Simulation summary

| Formula | Space group | System | Theory | Remark | Result |
|---|---|---|---|---|---|
| Bi1 Sc4 Se3 | P2/c | - | SevenNet-0 (machine-learned potential) | - | ω<sub>max</sub>(Γ) of the simulation cell 220.9 cm-1; energy difference ΔE with respect to the I4/mmm ordered configuration -52.38 meV atom⁻¹ |
| Cs1 I4 Mg1 Rb1 | Cmmm | - | PET-MAD-S 1.6 (machine-learned potential) | - | ω<sub>max</sub>(Γ) of the simulation cell 211.9 cm-1; energy difference ΔE with respect to the I4mm ordered configuration 0.079 meV atom⁻¹ |
| Ge2 Pt2 Y1 | I4/mmm | - | PET-OMat-S (machine-learned potential) | - | ω<sub>max</sub>(Γ) of the simulation cell 263.6 cm-1 |
| F6 Hg1 K1 Li1 Rb1 | P4<sub>2</sub>/mmc | - | SevenNet-0 (machine-learned potential) | - | ω<sub>max</sub>(Γ) of the simulation cell 377.3 cm-1; energy difference ΔE with respect to the F-43m ordered configuration -1.003 meV atom⁻¹ |
| K2HgSiTe4 | P4/nbm | P-42m order with 100% unlike pairs | PBEsol | - | ω<sub>max</sub>(Γ) of the simulation cell 341.7 cm-1; energy difference ΔE with respect to the I-42m ordered configuration 11.27 meV atom⁻¹; harmonic average of the effective mass of holes over crystal directions 1.085 m0 |
| Ag3 Se4 V1 | Imm2 | - | SevenNet-l3i5 (machine-learned potential) | doubtful: it relaxed to a cell whose proportions differ from the given one's by over 8% | ω<sub>max</sub>(Γ) of the simulation cell 307.0 cm-1; energy difference ΔE with respect to the P-43m ordered configuration 110.5 meV atom⁻¹ |
| Cu1 O7 P2 Zn1 | C2/c | - | SevenNet-l3i5 (machine-learned potential) | - | ω<sub>max</sub>(Γ) of the simulation cell 1088 cm-1; energy difference ΔE with respect to the C2 ordered configuration -1.659 meV atom⁻¹ |
| Al1 Ir1 Li1 Nb1 | P4<sub>2</sub>22 | - | SevenNet-0 (machine-learned potential) | - | ω<sub>max</sub>(Γ) of the simulation cell 485.4 cm-1; energy difference ΔE with respect to the F-43m ordered configuration 171.8 meV atom⁻¹ |
| Cr2As | Fm-3m | - | r2SCAN | not the ground state; doubtful | ω<sub>max</sub>(Γ) of the simulation cell 285.9 cm-1 |
| C1 Mg1 Zn1 | P4<sub>2</sub>22 | - | PET-OMat-S (machine-learned potential) | - | ω<sub>max</sub>(Γ) of the simulation cell 452.6 cm-1; energy difference ΔE with respect to the F-43m ordered configuration 83.78 meV atom⁻¹ |
| rock-salt MgSe | Fm-3m | - | MACE-MPA-0 (machine-learned potential) | - | ω<sub>max</sub>(Γ) of the simulation cell 309.9 cm-1 |
| Au2Sn3Pb | P42/mcm | - | PBEsol | - | ω<sub>max</sub>(Γ) of the simulation cell 147.6 cm-1; energy difference ΔE with respect to the Pn-3m ordered configuration -8.733 meV atom⁻¹ |